{"compound": "SiH2I2* dissociation into SiHI2* and H* on Si-terminated NbSi2(10-12) with 9.1 preadsorbed Cl atoms per nm²", "system": "simulation cell of 1.53 nm² in the surface plane", "method": "optB88-vdW//rev-vdW-DF2", "remark": "the same calculation in rev-vdW-DF2 missed its lab check on clean surfaces' barriers; the layer has a lower arrangement that the search missed; the surface itself rearranges; counts from the reactant's rearranged layer; the top may be too high, as its layer is in a higher form than the reactant's; the search may have missed a lower arrangement of the layer; may include a further rebuilding of the surface", "transition-state energy relative to the gas-phase reactant [eV]": 1.33}
{"compound": "gas-phase dissociative electron attachment e⁻ + Sc(SMe)3 → Sc(SMe)2 + SMe⁻", "method": "CCSD(T)//ωB97X-D3(BJ)", "remark": "not checked against measurements", "0 K thermochemical limit for the reaction [eV]": 2.15}